Simulation summary

| Crystal | Symmetry | Method | Result |
|---|---|---|---|
| SrMg₂Ag₂Sn₂ | R3̄m, no. 166 | r2SCAN meta-GGA | bulk resistivity times mean free path along the axis where the product is largest 38.0 ×10⁻¹⁶ Ω m² |
| V₂MoCr₃ | Cmmm, no. 65 | r2SCAN meta-GGA | bulk resistivity times mean free path along the axis where the product is largest 10.2 ×10⁻¹⁶ Ω m²; transport spin polarization -19 % |
| Pd₁₄AuTe | Amm2, no. 38 | r2SCAN meta-GGA | bulk resistivity times mean free path along the axis where the product is largest 19.4 ×10⁻¹⁶ Ω m²; transport spin polarization -8 % |
| AlB2-type LuB2 | P6/mmm | r2SCAN meta-GGA | bulk resistivity times mean free path along the axis where the product is largest 12.4 ×10⁻¹⁶ Ω m² |
| BaAuIn₄ | Cmcm, no. 63 | r2SCAN meta-GGA | bulk resistivity times mean free path along the axis where the product is largest 26.3 ×10⁻¹⁶ Ω m² |
| Ca₃Pd₈Bi | R3m, no. 160 | r2SCAN meta-GGA | bulk resistivity times mean free path along the axis where the product is largest 26.3 ×10⁻¹⁶ Ω m² |
| Sr₈Y | I4/mmm, no. 139 | r2SCAN meta-GGA | bulk resistivity times mean free path along the axis where the product is largest 61.1 ×10⁻¹⁶ Ω m²; transport spin polarization -18 % |
| LaNiZn | C2/m, no. 12 | r2SCAN meta-GGA | bulk resistivity times mean free path along the axis where the product is largest 26.7 ×10⁻¹⁶ Ω m² |
| Ag₇Zn₃ | C2/m, no. 12 | r2SCAN meta-GGA | bulk resistivity times mean free path along the axis where the product is largest 10.6 ×10⁻¹⁶ Ω m² |
| La₂IrAu₃Ge₄ | P4mm, no. 99 | r2SCAN meta-GGA | bulk resistivity times mean free path along the axis where the product is largest 29.6 ×10⁻¹⁶ Ω m² |
| Zr₄CuZn | P4/mcc, no. 124 | r2SCAN meta-GGA | bulk resistivity times mean free path along the axis where the product is largest 19.8 ×10⁻¹⁶ Ω m² |
| Th₅GeSe₄ | Immm, no. 71 | r2SCAN+rVV10 | bulk resistivity times mean free path along the axis where the product is largest 16.5 ×10⁻¹⁶ Ω m² |
| Ca₃Rh₈In | R3m, no. 160 | r2SCAN meta-GGA | bulk resistivity times mean free path along the axis where the product is largest 12.2 ×10⁻¹⁶ Ω m² |
| Sc₂HfZn₈ | C2/m, no. 12 | r2SCAN meta-GGA | bulk resistivity times mean free path along the axis where the product is largest 23.0 ×10⁻¹⁶ Ω m² |
| Hf₂FeP | P2₁/m, no. 11 | r2SCAN meta-GGA | bulk resistivity times mean free path along the axis where the product is largest 44.7 ×10⁻¹⁶ Ω m² |
| Ca₂AgAl₃ | P6₃/mmc, no. 194 | r2SCAN meta-GGA | bulk resistivity times mean free path along the axis where the product is largest 28.4 ×10⁻¹⁶ Ω m² |
| Sr₂LaPtO₆ | P2₁/c, no. 14 | r2SCAN meta-GGA | bulk resistivity times mean free path along the axis where the product is largest 166 ×10⁻¹⁶ Ω m²; transport spin polarization -100 % |
| NdSb | P4/mmm | r2SCAN+rVV10 | bulk resistivity times mean free path along the axis where the product is largest 47.1 ×10⁻¹⁶ Ω m² |
| Ba2AgAu3Sn4 | P-4m2 | r2SCAN meta-GGA | bulk resistivity times mean free path along the axis where the product is largest 29.6 ×10⁻¹⁶ Ω m² |
| Ti₄Al | Imma, no. 74 | r2SCAN meta-GGA | bulk resistivity times mean free path along the axis where the product is largest 121 ×10⁻¹⁶ Ω m² |
| WCrCo₂ | P4/mmm, no. 123 | r2SCAN meta-GGA | bulk resistivity times mean free path along the axis where the product is largest 10.8 ×10⁻¹⁶ Ω m² |
| BaSrAuSi₃ | Fmmm, no. 69 | r2SCAN meta-GGA | bulk resistivity times mean free path along the axis where the product is largest 149 ×10⁻¹⁶ Ω m² |
| CrCoRu | P21/m | r2SCAN meta-GGA | bulk resistivity times mean free path along the axis where the product is largest 11.7 ×10⁻¹⁶ Ω m²; transport spin polarization 18 % |
| AuSb | Cmcm, no. 63 | r2SCAN+rVV10 | bulk resistivity times mean free path along the axis where the product is largest 24.8 ×10⁻¹⁶ Ω m² |